Task: estimate the DD-r2SCANH with spin-orbit coupling result for monoclinic AgTaSiO5 [No. 9].
Answer: difference between the lowest direct and fundamental band gaps (E_dir − E_g) in DD-r2SCANH 0.03 eV

Task: estimate the DD-r2SCANH with spin-orbit coupling result for rhombohedral lutetium bromide [No. 148].
Answer: difference between the lowest direct and fundamental band gaps (E_dir − E_g) in DD-r2SCANH 0.40 eV

Q: What does DD-r2SCANH with spin-orbit coupling give for rhombohedral perovskite cesium germanium iodide?
A: The difference between the lowest direct and fundamental band gaps (E_dir − E_g) in DD-r2SCANH is 0.00 eV.

Q: What does DD-r2SCANH with spin-orbit coupling give for tetragonal SrGaI5 [No. 82]?
A: The difference between the lowest direct and fundamental band gaps (E_dir − E_g) in DD-r2SCANH is 0.23 eV.

Task: estimate the DD-r2SCANH with spin-orbit coupling result for CaSnP2Se6 [P-1].
Answer: difference between the lowest direct and fundamental band gaps (E_dir − E_g) in DD-r2SCANH 0.14 eV

Q: What does DD-r2SCANH give for dolomite (calcium magnesium carbonate)?
A: The difference between the lowest direct and fundamental band gaps (E_dir − E_g) in DD-r2SCANH is 0.53 eV.

Task: estimate the DD-r2SCANH with spin-orbit coupling result for zinc oxide.
Answer: difference between the lowest direct and fundamental band gaps (E_dir − E_g) in DD-r2SCANH 0.00 eV

Q: What does DD-r2SCANH with spin-orbit coupling give for orthorhombic CsCaAlTe3 [No. 63]?
A: The difference between the lowest direct and fundamental band gaps (E_dir − E_g) in DD-r2SCANH is 0.00 eV.